Formula	Symmetry	System	Functional	Work function [eV]
tetragonal MoRh2Cu(100) surface	I4/mmm	thickness t = 5.8 Å	GGA-PBEsol	4.90